Computed values

crystal	symmetry	system	theory	calculated band gap [eV]
In3GaPSb3	R3m	(11-20) facet, film 4.4 angstroms in thickness	PBEsol	1.19